Computed values

When Sc2InGa3N6 in Pm (+0.75% biaxial strain in the (010) plane) is calculated with GGA-PBEsol, the effective mass of electrons is 0.22 m₀.